First-principles data

Formula  Method  Surface energy per unit area [J/m²]
β-NaFeO2-type GeN₂Zn (010) surface  r2SCAN  1.9